DFT results

NbO-type MoN; GGA-PBEsol; net spin moment 0.0 μ_B/atom
Zr(TeO3)2 (space group P2_1/c, monoclinic); r²SCAN; high-frequency dielectric constant ε∞ (r2SCAN) 3.72
Hf3SnO8 (space group P2, monoclinic); r²SCAN; calculated minimum direct energy gap 4.53 eV
Rb8Mo3O12(AsO4) (space group P-1, triclinic); r²SCAN; bulk elastic modulus 29 GPa
InTi8Sn7F48 (space group P4/mmm, tetragonal); r²SCAN; ΔHf -3.2 eV/atom
Co2Ni3Te (space group P63/m); r²SCAN; shear modulus μ 59 GPa; Young's modulus (Y) 153 GPa
NaSc6N2 (space group P-3m1, trigonal); a learned potential, on slabs that it relaxed and DFT didn't; ⟨γ⟩_Wulff (MLIP-relaxed slabs, not DFT-relaxed) 0.74 J m⁻²; area fraction of the dominant facet family in the Wulff shape (MLIP-relaxed slabs, no DFT relaxation) 63 %; equilibrium morphology flatness from MLFF-optimised slabs without DFT re-optimisation 3.23; elongation of the equilibrium crystal shape from slabs relaxed with a machine-learned potential rather than DFT 1; sphericity Ψ of the Wulff construction from slabs optimized with a machine-learned interatomic potential and not with DFT 0.72
K16Hg5Te8 (space group P4/mmm, tetragonal); r²SCAN; average volume per atom 39 Å³ per atom
In2GaN3 (space group Cm, monoclinic); r²SCAN; average volume per atom 14 Å³ per atom
Li2Al2GeTe6 (space group C2, monoclinic); a fit to the RPA's screening (on r2SCAN's bands); screening wavenumber 1.11 Å⁻¹
Sr2RuTaO6 (space group P2_1/c, monoclinic), neutral point defect v_O, oxygen-rich environment; r²SCAN; defect formation enthalpy ΔHf 5.1 eV
InGeTe2(11-26) (space group R-3m, rhombohedral); r2SCAN+rVV10; surface energy γ 0.4 J m⁻²